DFT results

We ran PET-OMAD-S (machine-learned potential) on the (001) surface plane of CaTl$_{2}$Br$_{4}$ (space group C2/m) (15.8-Å-thick slab) and found that its surface energy is 0.08 J m-2.